Calculations on the (211) surface of W2Si (I4/mcm) with r2SCAN meta-GGA (remark: on (211), next to W) yield a barrier to splitting adsorbed H2O in r2SCAN of 0.51 eV, a transition-state energy for splitting H2O in r2SCAN of -0.54 eV and an energy of H2O's fragments side by side in r2SCAN of -2.41 eV. Calculations on Hf3Pt2CuIn2Sb (I-4m2) with HSE06 hybrid DFT yield a computed least direct gap of 0.68 eV and a computed band gap with spin-orbit coupling of 0.42 eV. With G0W0 with spin-orbit coupling, we obtain for Ca3MgSnTe5 (P3m1) a computed band gap of 1.55 eV. With r2SCAN meta-GGA, we obtain for cubic Ba2CeRuO6 (Fm-3m) a volume of 15.0 Å³/atom. With r2SCAN+rVV10, we obtain for tetragonal La2CoZnB (P4/nmm) (remark: the magnetic order is undecided) a largest atomic moment of 0.13 μB, a magnetisation of 0.02 T and a size of the spin polarisation at Fermi level of 3 %. Calculations on Sr27O26Te (Fm-3m) with HSE06 hybrid DFT yield a computed band gap with spin-orbit coupling of 3.78 eV. With r2SCAN meta-GGA, we obtain for orthorhombic YGe (Pnma) a mean energy of a set of vacancies of 1.93 eV. With r2SCAN+rVV10, we obtain for AlAsO3 (C2/c) a density of 4.60 g/cm³ and a cohesive energy of 5.30 eV/atom. Calculations on monoclinic BiHf17Sn6O48 (C2) with r2SCAN meta-GGA yield a magnetic moment of 0.00 μB/atom. Calculations on Sc33As8S32 (C2/m) with r2SCAN+rVV10 yield a computed band gap of 0.00 eV. With r2SCAN+rVV10, we obtain for La12CoNi9Ir2Al12 (Pm) a computed band gap of 0.00 eV. With HSE06 hybrid DFT, we obtain for tetragonal V4O5 (I4/m) a volume of 10.0 Å³/atom. Calculations on chalcopyrite In0.5Al0.5As (I-42d) with HSE06+D3 yield a formation energy of -0.42 eV/atom. Calculations on orthorhombic CaLa3Ga4 (Pmmn) with r2SCAN+rVV10 yield a formation energy of -0.65 eV/atom. With DFT (PBEsol), we obtain for tetragonal MnNb2O3 (P4/mmm) a shear modulus of 129 GPa and a Young's modulus of 329 GPa. Calculations on cubic LaPt4In (110) (F-43m) with r2SCAN meta-GGA yield a surface energy of 1.19 J/m2. With r2SCAN meta-GGA, we obtain for tetragonal LaRuAl (P4/nmm) a volume of 21.4 Å³/atom. Calculations on monoclinic Na2Zr7N10 (P21/m) with r2SCAN meta-GGA yield a density of 5.46 g/cm³, an energy above competing phases of 39 meV/atom and a cohesive energy of 6.36 eV/atom. Calculations on the (10-10) surface of PtIn (P63/mmc) with r2SCAN meta-GGA (remark: on (10−10), nearest to Pt) yield a barrier to splitting gaseous H2 in r2SCAN of 0.38 eV, a transition-state energy for splitting H2 in r2SCAN of 0.38 eV and an energy of H2's fragments side by side in r2SCAN of 0.09 eV. With r2SCAN+rVV10, we obtain for tetragonal Hf4ZnBi2 (I4/mmm) a formation energy of -0.19 eV/atom. With r2SCAN meta-GGA, we obtain for Ag27In4P (Pm-3m) a volume of 17.8 Å³/atom. With r2SCAN meta-GGA, we obtain for Gd3Ga5O12 garnet (100) a surface energy of 1.52 J/m2. With r2SCAN meta-GGA, we obtain for cubic Sc2WAl3 (210) (P4332) a work function of 3.98 eV. Calculations on cubic LiSbSe2 (100) (Fd-3m) with r2SCAN+rVV10 yield a surface energy of 0.37 J/m2. With r2SCAN+rVV10, we obtain for Sr2Y3O3N2 (I4/mmm) a volume of 15.2 Å³/atom. Calculations on orthorhombic Pt11Ge6 (102) (Amm2) with r2SCAN meta-GGA yield a surface energy of 1.25 J/m2. Calculations on a neutral O vacancy in Ba3AuO4 (Pmma) with r2SCAN meta-GGA yield a change of the net moment by a vacancy of 0.00 μB. Calculations on tetragonal Cu2ZnO4 (I41/amd) with r2SCAN+U yield a formation energy of -0.88 eV/atom. With the study of doping limits (r2SCAN+rVV10, against HSE06's band edges), we obtain for orthorhombic Mg3TeSe2 (Cmcm) a p-type doping limit above the valence-band top of 0.01 eV, a n-type doping limit below the conduction-band bottom of 0.11 eV and a higher doping limit of 0.11 eV. Calculations on monoclinic KCo5O8 (P21/m) (ISPIN = 1) with r2SCAN+U yield a volume of 10.5 Å³/atom. With r2SCAN meta-GGA, we obtain for the (001) surface of ScFeGa5 (P4/mmm) a surface energy of 1.23 J/m2. Calculations on monoclinic NbB3O6 (Pm) with r2SCAN meta-GGA yield a formation energy of -2.44 eV/atom.